HSE06 predicts that a (100) slab of RaAgSF (P4/nmm) (film 4.3 angstroms in thickness) has a mean distance to the nearest neighbour of 2.565 Å, a distance between the film's outermost nuclei of 2.278 Å and a shortest distance between two atoms of 2.524 Å. LDA gives a (11-20) slab of UAuSn (P6_3/mmc) (film 5.0 angstroms in thickness) (remark: doubtful: it includes the strain energy of another functional's geometry) a surface energy of 1.18 J/m2. HSE06 gives a slab cut parallel to the (001) plane of HfNb2Ge (thickness ≈ 8 Å, indices referred to the ordered cell, V substituted for the outermost Nb) a work function of 4.11 eV. mBEEF gives a (100) slab of BeZn4S5 (I-4m2) (film 5.6 angstroms in thickness) an electron affinity of 3.74 eV. PBEsol+DMFT gives a (11-20) slab of CoNi (P-6m2) (film 6.1 angstroms in thickness) a largest lasting moment of a d shell in the paramagnet of 1.646 μB, a largest instantaneous moment of a d shell of 1.885 μB and a mass enhancement of the quasiparticles of 3.476. r2SCAN predicts that a freestanding sheet of TiS2 (C2/m) (thickness of 3 layers) has an ionization energy of 6.05 eV. r2SCAN gives Nb16CuPt (Cmmm) a density of states within about 0.4 eV of the Fermi level of 0.942 states/eV per atom and an energy of mixing from Nb8Pt and Nb8Cu in the Fmmm structure of 1.017 meV/atom. HSE06 gives Sn(Sb) (site 1 of 4) in a sheet of Sb4Se3Te3 (12.5% Sn doping) (remark: doubtful) a calculated widest gap near the Fermi level of 0.473 eV, a net spin moment of the cell of 0.500 μB and a largest spin moment on one atom of 0.090 μB. HSE06 gives Cl(N) in Mn6CN2 (P-31m) (1/6 substitution) (remark: doubtful: it includes the strain energy of another functional's geometry) a substitution energy of 0.16 eV. r2SCAN predicts that a (110) film of ScHf3Pt2 (about 8 Å thick (on the ordered crystal's own axes), with Y for the outermost Sc) has a density of states within about 0.2 eV of the Fermi level of 0.783 states/eV per atom. PET-OMAD-S (machine-learned potential) gives Sr2In3 (Fdd2) a lowest optical phonon at the zone centre (negative if imaginary) of 49.22 cm⁻¹. HSE06 predicts that a (11-20) slab of La2RhAs2 (P6_3/mmc) (film 8.5 angstroms in thickness) (remark: doubtful: it includes the strain energy of another functional's geometry) has a surface energy of 1.16 J/m2.